Simulation summary

Task: estimate the DFT (PBEsol) result for WMo<sub>2</sub>N<sub>3</sub> (C2/m) ((001)-plane biaxial strain: +3%).
Answer: calculated band-gap energy 0.00 eV

Q: What does DFT (LDA) give for Li3Sb (Pm-3m)?
A: The density ρ is 3.442 g/cm^3, the mean nearest-neighbour distance is 2.897 angstrom, the cell parameter a is 4.097 angstrom and the average of the 12 shortest interatomic distances from the Li site is 2.897 angstrom.
In the lab, Li3Sb (phase not stated) shows a density of 3.2 g/cm³ (290 K).

Q: What does MACE-MPA-0 (machine-learned potential) give for CuIn<sub>2</sub>Al<sub>3</sub>O<sub>8</sub> (Cm) ((001)-plane biaxial strain: -0.5%)?
A: The E<sub>strain</sub> is 0.404 meV atom⁻¹ and the average in-plane stress (σ<sub>xx</sub> + σ<sub>yy</sub>)/2 (tensile > 0) is -1.135 GPa.

Q: What does HSE06@PBE give for BaGa2As2 (P21/c)?
A: The calculated E<sub>g</sub>^dir is 1.877 eV.

Task: estimate the PBE+D3(BJ) result for GaS (gallium monosulfide) (P6<sub>3</sub>mc) ([1-100], [11-20] shear strain component = +2.25%).
Answer: mean nearest-neighbour distance 2.335 angstrom, shortest S–X distance (X in the first shell) 2.334 angstrom and maximum first-shell bond length around sulfur 2.348 angstrom

Q: What does SevenNet-0 (machine-learned potential) give for Ba<sub>2</sub>ZrRuO<sub>6</sub> (P4/mmm) (remark: not the ground state; without LO-TO splitting)?
A: The highest optical phonon frequency at Γ is 621 cm^-1.

Task: estimate the MACE-MPA-0 (machine-learned potential) result for Fe5Co2Ni3 (P4/mmm) (+1.12% shear strain between [001] and [110]).
Answer: E<sub>strain</sub> 0.454 meV atom⁻¹ and τ<sub>shear</sub> 1.127 GPa

Q: What does PET-MAD-S 1.6 (machine-learned potential) give for W3MoO12 (P4/mmm) (-1% uniaxial strain along [100])?
A: The E<sub>strain</sub> is 2.419 meV atom⁻¹ and the axial stress under uniaxial loading (tensile positive) is -5.860 GPa.

Task: estimate the DFT (PBEsol) result for InAl<sub>2</sub>P<sub>3</sub> (P3m1) ((0001)-plane biaxial strain: -3.6%).
Answer: strain component in the direction normal to (0001) 2.197 %

Task: estimate the PET-OMAD-S (machine-learned potential) result for cubic SrTaO<sub>3</sub> (remark: without LO-TO splitting).
Answer: highest optical phonon frequency at Γ 643 cm^-1

Q: What does MACE-MPA-0 (machine-learned potential) give for SnGe<sub>4</sub>S<sub>5</sub> (Cm) (remark: without LO-TO splitting)?
A: The highest optical phonon frequency at Γ is 255 cm^-1.

Task: estimate the DFT (LDA) result for KScSn<sub>2</sub>O<sub>6</sub> (Amm2).
Answer: cell volume per atom 12.7 A^3/atom